DFT results

| formula | system | functional | remark | result |
|---|---|---|---|---|
| a free-standing (100) film of 6 cation layers cut from monoclinic (P21/c) HfO2 | with 1 HCl taken up on each face per 27 Å² cell | r²SCAN+rVV10 | not checked against measurements | average Bader charge per cation in cation layer 1 from each surface, both sides averaged 2.60 e; average Bader charge per cation in cation layer 2 from each surface, both sides averaged 2.65 e; average Bader charge per cation in cation layer 3 from each surface, both sides averaged 2.65 e |
| vacuum-separated ZrO2 (011) slab containing 5 cation planes and constructed from the non-centrosymmetric orthorhombic structure (space group Pca2_1) | polar axis c, bare | r²SCAN+rVV10 | not checked against measurements; it may have no barrier to the lower form; only metastable | average Bader charge per cation in cation layer 1 from the P+ surface 2.59 e; average Bader charge per cation in cation layer 2 from the P+ surface 2.67 e; average Bader charge per cation in cation layer 3 from the P+ surface 2.66 e; average Bader charge per cation in cation layer 4 from the P+ surface 2.66 e; average Bader charge per cation in cation layer 5 from the P+ surface 2.62 e |